Computed values

[DFT-PBEsol] Al3PAsSb (C2221), Mg substituting for Al (next to 2 P and 2 Sb), 1 in 12: substitution energy = 0.71 eV
[PET-MAD-S 1.6 (machine-learned potential)] AuSb3Se3 (P21/m), Bi substituting for Sb (next to 2 Au and 3 Se), 1 in 12: substitution energy = -0.08 eV
[MACE-MPA-0+D3(BJ) (machine-learned potential)] Gd3YO6 (R-3), Al substituting for Y (site 2 of 2), 1 in 4: substitution energy = 2.29 eV
[DFT (r2SCAN)] SrCaCu2As2 (No. 164), Si_As, 1 in 8: substitution energy = 1.45 eV
[SCAN+rVV10] In3GaN4 (P-4m2), Pb substituting for Ga, 1 in 8 (remark: doubtful: it includes the strain energy of another functional's geometry): substitution energy = 2.82 eV
[r2SCAN+D3(BJ)] Zr3VTe8 (R-3m), Sb substituting for Te (next to 1 V and 2 Zr), 1 in 16 (remark: doubtful: it includes the strain energy of another functional's geometry): substitution energy = 1.47 eV
[DFT (r2SCAN)] Ti4MnCu (No. 123), Hf_Ti (13-fold site), 1 in 16: substitution energy = 0.36 eV
[DFT (r2SCAN)] Ge2Sb4S3Te5 (No. 8), In_Ge (site 2 of 2), 1 in 6 (remark: doubtful: it includes the strain energy of another functional's geometry): substitution energy = -0.70 eV
[DFT-PBEsol] Pt3Al (P4/mbm), Mn substituting for Al, 1 in 8: substitution energy = 1.97 eV
[DFT (r2SCAN)] LaFeCN (No. 129), Mn_Fe, 1 in 8 (remark: doubtful: the cells may be in different spin or electronic states, so their differences needn't come from the stated change): substitution energy = -1.68 eV
[MACE-MPA-0 (machine-learned potential)] Cd4SSe3 (No. 156), Ga_Cd (site 3 of 8), 1 in 24: substitution energy = 0.48 eV
[DFT (r2SCAN)] CrZnSF5 (No. 1), Ga_Zn (4-fold site), 1 in 4: substitution energy = -0.89 eV
[DFT-PBEsol] ScIn2Al2N5 (No. 44), Cd_Al, 1 in 10: substitution energy = 5.12 eV
[r2SCAN+SOC] LaGe5 (No. 71), Al_Ge (10-fold site), 1 in 20 (remark: doubtful: it includes the strain energy of another functional's geometry): substitution energy = -0.14 eV
[PET-OMAD-S (machine-learned potential)] Cu2GeSSe2 (No. 8), P_S, 1 in 6: substitution energy = 0.30 eV
[hybrid DFT (HSE06)] Ba2Mg6Ge3 (No. 157), Sn_Ge, 1 in 9: substitution energy = -0.04 eV